r²SCAN run on missing O atom with S added, near the boundary of amorphous HfO2 on amorphous SiO2, distance from interface 1 into the amorphous HfO2: 1.2 Å (remark: one site in one model; a metastable level in HSE06; the passivant doesn't stay bonded at the defect; the defect moves or rebonds away from this site; includes a wider rearrangement of the stack; an unsure charge correction; the same calculation in HSE06 missed its lab check) finished: thermodynamic charge-state transition energy (+6/+5) measured from the valence band top of amorphous HfO2 = 1.49 eV